compound & system & method & remark & result \\
\hline
a-InGaZnO (In:Ga:Zn = 1:4:1) & In atom (bonded to 5 O; 2.73 Å from the defect) at interstitial H (charge -1; as a hydroxyl; nearest metals Zn at 2.7 Å, In at 2.7 Å, In at 3.1 Å, Zn at 3.2 Å and Ga at 3.3 Å) & DFT-r2SCAN & such values missed their lab check, which had only other elements; a learned potential made the glass; metals trap two of the electrons, and in HSE06 such forms are almost never as stable as charge +1 & C_Q(¹¹⁵In) -121 MHz; quadrupolar asymmetry 0.48 \\
wurtzite ZnO & vanadium-for-zinc substitution, in its lowest form at each charge & DFT-HSE06 & not checked against measurements & change in defect formation energy at -1.5% volumetric strain under hydrostatic deformation, charge state +3, Fermi level at the VBM 202 meV; change in defect formation energy at +1.5% volumetric strain under hydrostatic deformation, charge state +3, Fermi level at the VBM -207 meV; change in defect formation energy at -2% biaxial strain in the (001) plane for charge state +3, with the Fermi level at the VBM 368 meV; change in defect formation energy at +2% biaxial strain in the (001) plane for charge state +3, with the Fermi level at the VBM -431 meV; change in defect formation energy at -1% strain under uniaxial stress along [100] for charge state +3, most favorable orientation, Fermi level at the VBM 104 meV; change in defect formation energy at +1% strain under uniaxial stress along [100] for charge state +3, most favorable orientation, Fermi level at the VBM -7 meV \\
bare (010) face of beta-Ga2O3 & C atom (in CH3; bonded to 3 H, and to Ga of the surface) of reacted AlMe2Cl (split into CH3AlCl (on Ga and O) and CH3 (on Ga)), coverage 0.73 per nm² & r²SCAN on r²SCAN+rVV10 geometries & the surface is metastable, as it has a lower form; other products may be lower & Bader effective charge of carbon in the ground state -0.43 e; Bader charge of C with the core hole (hole charge included) -1.25 e; Bader electrons gained by the adsorbate upon core-hole creation (overestimates the charge transfer) 0.40 \\
tetragonal rutile SnO2 & Ni_{Sn}, net spin 3 μB at charge -1 and 2 μB at charge -2 & DFT-r2SCAN & the spin is unsure; such energies were too low in their lab check & vertical photoionization energy for electron emission from charge state -2 0.86 eV; vertical luminescence energy for valence-band hole capture, initial defect charge -2 0.92 eV \\